Computed values

[DLPNO-CCSD(T)/CBS//B3LYP-D4 plus ωB97M-V/SMD solvation] aqueous cleavage of the Al-F bond of AlF2(H2O)3-F by F⁻, with 3 extra explicit water molecules and 1 M etchant, route where the new group first attaches to the metal (remark: this method missed its lab check; ωB97M-V's barriers on metals are below measured ones): ΔG‡ at 25 °C (maximum rise in G from the reactants or any prior minimum) = 51.1 kJ mol⁻¹, log10(k_Eyring/s⁻¹) per bond at 25 °C with 1 mol/L etchant = 3.8
[ωB97M-V/SMD//B3LYP-D4] H2PO4⁻ attack on a Si(OSiH3)(OH)2-OSiH3 cluster representing SiO2 with Si–O bond rupture in aqueous medium, 3 additional explicit H₂O, etchant at 1 mol L⁻¹, associative reaction path (remark: this method missed its lab check): ΔG‡ at 25 °C (maximum rise in G from the reactants or any prior minimum) = 56.0 kJ mol⁻¹, log10(k_Eyring/s⁻¹) per bond at 25 °C with 1 mol/L etchant = 3.0, common logarithm of the per-bond second-order rate constant k2 in L mol⁻¹ s⁻¹ (Eyring theory, 25 °C, infinite dilution) = 3.0
[ωB97M-V/C-PCM//B3LYP-D4] aqueous cleavage of the Si-O bond of Si(OSi(OH)3)(OH)2-OSi(OH)3 (a cluster model of SiO2) by HF2⁻, with 3 extra explicit water molecules and 1 M etchant, via an associative route other than the lowest route identified (remark: this method missed its lab check): ΔG‡ at 25 °C (maximum rise in G from the reactants or any prior minimum) = 44.7 kJ mol⁻¹
[ωB97M-V/SMD//B3LYP-D4] the aqueous cleavage of the Ge-Ge bond of GeH(GeH3)F-GeH3 (a cluster model of germanium) by F⁻, 3 further explicit waters, etchant at 1 mol/L, associative path (remark: this method missed its lab check; ωB97M-V's barriers for Ge and SiGe are far above those from measured etch rates): ΔG‡ at 25 °C (maximum rise in G from the reactants or any prior minimum) = 125.7 kJ mol⁻¹, log10(k_Eyring/s⁻¹) per bond at 25 °C with 1 mol/L etchant = -9.2, common logarithm of the per-bond second-order rate constant k2 in L mol⁻¹ s⁻¹ (Eyring theory, 25 °C, infinite dilution) = -9.2
[ωB97M-V/C-PCM//B3LYP-D4] Si–O bond-breaking reaction of the SiO2 model cluster Si(OSiH3)3-OH with HF and HCl in water, associative mechanism, 3 additional explicit waters, preformed etchant complex at 1 mol/L (remark: this method missed its lab check): ΔG‡ at 25 °C (maximum rise in G from the reactants or any prior minimum) = 71.2 kJ mol⁻¹, log₁₀(k_TST/s⁻¹) per bond (25 °C, [preassociated etchant] = 1 M) = 0.3
[r2SCAN-D4/SMD//B3LYP-D4] Si-O bond breaking by H2O2(aq), without O-O scission, in SiO2 modeled as a Si(OSiH3)F2-OSiH3 cluster, with 3 extra explicit water molecules and 1 M etchant, via an associative route other than the lowest route identified (remark: this method missed its lab check): ΔG‡ at 25 °C (maximum rise in G from the reactants or any prior minimum) = 72.6 kJ mol⁻¹
[LC-ωPBE-D3(BJ)/SMD//B3LYP-D4] B–O bond cleavage in B(OH)2-OSi(OH)3 (a borosilicate glass cluster model) by HF in aqueous solution, with 3 extra explicit water molecules and 1 M etchant, via an associative route other than the lowest route identified (remark: this method missed its lab check): ΔG‡ at 25 °C (maximum rise in G from the reactants or any prior minimum) = 52.5 kJ mol⁻¹
[r2SCAN-D4/SMD//B3LYP-D4] aqueous cleavage of the Ga-O bond of Ga(OH)2(H2O)-OIn(OH)2(H2O) (a cluster model of an oxide of In, Ga, Zn or Sn, such as IGZO or ITO) by F⁻, with 3 extra explicit water molecules and 1 M etchant, route where the new group first attaches to the metal (remark: this method missed its lab check; the metal has fewer neighbors than in many solids, so may react far more easily than its film; the metal may hold too few waters; ωB97M-V's barriers on metals are below measured ones; forms with a further bridge, which can be much lower, were left out): ΔG‡ at 25 °C (maximum rise in G from the reactants or any prior minimum) = 25.5 kJ mol⁻¹, log10(k_Eyring/s⁻¹) per bond at 25 °C with 1 mol/L etchant = 8.3
[ωB97M-V/C-PCM//B3LYP-D4] aqueous cleavage of the Si-F bond of Si(OSiH3)3-F (a cluster model of fluorinated SiO2) by water (helped by F⁻), 3 additional explicit H₂O, etchant at 1 mol L⁻¹, associative reaction path (remark: this method missed its lab check): activation free energy at 25 °C (largest rise from the reactants or any earlier minimum, on or off the pathway) = 54.4 kJ mol⁻¹, log10(k_Eyring/s⁻¹) per bond at 25 °C with 1 mol/L etchant = 3.3
[r2SCAN-D4/SMD//B3LYP-D4] Si–Si bond cleavage by aqueous OH⁻ at the (100)-like SiH2-Si edge site of the H-terminated Si10 cage cluster, 3 additional explicit water molecules, 1 M etchant, direct pathway without an adduct, not the lowest path found (remark: this method missed its lab check): ΔG‡ at 25 °C (maximum rise in G from the reactants or any prior minimum) = 60.3 kJ mol⁻¹
[r2SCAN-D4/SMD//B3LYP-D4] peracetic acid oxidation of the Si-H bond of Si(OH)2F-H in water, reactants plus 3 explicit H2O, etchant conc. 1 M, multistep oxidative route (remark: this method missed its lab check): ΔG‡ at 25 °C (maximum rise in G from the reactants or any prior minimum) = 38.2 kJ mol⁻¹, log10(k_Eyring/s⁻¹) per bond at 25 °C with 1 mol/L etchant = 6.1
[ωB97M-V/C-PCM//B3LYP-D4] Hf(OH)2F–OHf(OH)3 + H2O (aqueous Hf–O cleavage, HfO2 cluster model), microsolvated by 3 additional waters, hydrolysis in pure water (remark: this method missed its lab check; the metal has fewer neighbors than in many solids, so may react far more easily than its film; the metal may hold too few waters; ωB97M-V's barriers on metals are below measured ones; forms with a further bridge, which can be much lower, were left out): ΔG‡ at 25 °C (maximum rise in G from the reactants or any prior minimum) = 69.3 kJ mol⁻¹, log10(k_Eyring/s⁻¹) per bond at 25 °C in pure water = 0.7